With rev-vdW-DF2, we obtain for Mo_2/Cl:Si(100)-(2×1), each dimer atom singly Cl-capped (most stable isomer identified, with any surface reaction) (remark: the same calculation in r2SCAN+rVV10 missed its lab check; an atom lies within the surface; may include a change of the surface itself; includes the cost of raising sunken adatoms to the surface; it reacts with the surface, and a lower structure may well be missing) a cluster binding energy per atom vs. separated adatoms on the surface (positive = bound) of 1.03 eV. With B2GP-PLYP-D3(BJ)//ωB97X-D3(BJ), we obtain for the gas-phase dissociative electron attachment e⁻ + SiF3(NH2) → SiF2(NH2) + F⁻ (remark: not checked against measurements) a thermochemical threshold at 0 K of 3.61 eV. With harmonic transition-state theory on rev-vdW-DF2, we obtain for CH3O(ads) → CH3(ads) + O(ads) on Si-terminated tetragonal MoSi2(112) (remark: this method missed its lab check on barriers) a log10(kf/s⁻¹) at 200 °C of -6.3, a log10(kf/s⁻¹) at 300 °C of -2.8, a log10(kf/s⁻¹) at 400 °C of -0.2 and a log10 of the reverse rate constant in s⁻¹ at 300 °C, per site at unit coverages of -11.0. With r2SCAN on HSE06 geometries, we obtain for an Au-for-Si substitution in beta-Si3N4 (P6_3/m, No. 176) (charge +1, spin 1, about C1 symmetry, nucleus: N with 2 Si at 1.69 to 1.70 Å and 1 Au at 2.14 Å, 3.14 Å from the atom with the most spin) a quadrupolar coupling constant CQ for nitrogen-14 of 3.51 MHz and a ∫(ρ↑ − ρ↓) dV over the atom's Voronoi cell of 0.392 electrons. With BEEF-vdW on rev-vdW-DF2 geometries, we obtain for an ordered monolayer of the thiol C4H10S (R-SH → RS* + ½ H2, R = butyl) on pristine Cu(111) (remark: this kind of calculation missed its lab check; without the metal adatoms that real thiolates bind) a surface density that minimises the energy per adsorbed molecule (3.64, 4.55 and 5.21 compared) of 4.55 molecules/nm². Calculations on an inhibitor layer of 1,2,4-triazole (bound by triazole + OH* → C2H2N3* + H2O) on methylated amorphous SiO2 (a model of SiOCH), with 2.8 Si-CH3 and 1.4 OH per nm² (1.45 nm² cell) with rev-vdW-DF2//r2SCAN+rVV10 (remark: r2SCAN+rVV10 missed its lab check on layers' densities and losses; another form might fill its gaps; one patch of a glass that a learned potential made; the slab may have a lower form; this layer may not form) yield a saturation packing density, limited by available sites or by a loss of over 0.6 eV in energy gain relative to the first molecule of 0.7 molecules per nm². With RPBE, we obtain for Cu vacancy in Cu3Al (Pmmn) (with the a axis shorter than b) (remark: the same calculation in r2SCAN missed its lab check on diffusion in compounds) an a-axis diffusion barrier of 0.74 eV, an Ea for diffusion ∥ a, including the formation energy, stoichiometric material at 300 °C of 1.62 eV, an Em along b of 0.71 eV, a Qb (formation plus migration), stoichiometric composition at 300 °C of 1.59 eV, a migration barrier along the b axis relative to the lowest metastable state on the path of 0.68 eV and an activation energy for migration along [001] of 0.75 eV. Calculations on a pair of neutral Sc and I atoms in vacuum (zero of energy at infinitely separated atoms, lowest electronic state obtained) with scalar-relativistic PBE0 (remark: not checked against measurements) yield an energy relative to the separated atoms at R = 0.6 Å of 1057.9 eV, an energy relative to the separated atoms at R = 0.7 Å of 628.1 eV, an energy relative to the separated atoms at R = 0.8 Å of 399.8 eV, an energy relative to the separated atoms at R = 0.9 Å of 267.6 eV, an energy relative to the separated atoms at R = 1 Å of 183.2 eV and an energy relative to the separated atoms at R = 1.1 Å of 125.0 eV.